DFT results

| Formula | System | Functional | Remark | Initial-state contribution to the O 1s binding energy shift from the average over O atoms in the defect-free film [eV] | Initial-state O 1s core-level binding energy shift relative to the same atom in the defect-free structure [eV] |
|---|---|---|---|---|---|
| amorphous In-Ga-O with In:Ga = 1:5 | O atom (bonded to 1 In and 2 Ga; 2.72 Å from the defect) at an O vacancy (charge 0; the missing O was bonded to 1 In and 3 Ga; nearest metals Ga at 1.3 Å, In at 2.2 Å, Ga at 2.4 Å, Ga at 3.0 Å and In at 3.5 Å) | r2SCAN | not checked against measurements; a learned potential made the glass; with the core hole its sign may differ | 0.01 | -0.22 |
| a-InGaZnO (In:Ga:Zn = 4:2:3) | O atom (bonded to 2 In and 1 Zn; 3.42 Å from the defect) at interstitial H (charge -1; as H on metal; nearest metals In at 1.8 Å, In at 2.2 Å, Zn at 2.4 Å, In at 2.5 Å and In at 3.1 Å) | r2SCAN | not checked against measurements; a learned potential made the glass; usually not the lowest form at this charge; without the cell's charged background, about 0.2 eV higher per unit of positive charge; with the core hole its sign may differ | -0.45 | -0.19 |
| non-crystalline InGaZnO4 formed by cooling at 270 kelvin per picosecond | O atom (bonded to 3 In and 1 Ga; 3.03 Å from the defect) at an O vacancy holding one H (charge -1; as H on metal; the missing O was bonded to 2 In and 1 Ga; nearest metals Zn at 1.7 Å, In at 2.0 Å, In at 2.5 Å, Zn at 3.0 Å and Ga at 3.5 Å) | r2SCAN | not checked against measurements; a learned potential made the glass; it may ionize in a larger cell; metals trap two of the electrons, and in HSE06 such forms are almost never as stable as charge +1; without the cell's charged background, about 0.2 eV higher per unit of positive charge; with the core hole its sign may differ | 0.08 | -0.29 |
| amorphous In-Ga-Zn oxide (In:Ga:Zn = 1:3:2) | O atom (bonded to 2 Ga and 1 Zn; 3.80 Å from the defect) at interstitial H (charge -1; as H on metal; nearest metals Zn at 1.9 Å, In at 1.9 Å, Ga at 2.6 Å, In at 2.8 Å and Zn at 2.8 Å) | r2SCAN | not checked against measurements; a learned potential made the glass; usually not the lowest form at this charge; includes a lasting rearrangement of the glass; without the cell's charged background, about 0.2 eV higher per unit of positive charge; with the core hole its sign may differ | -0.11 | -0.25 |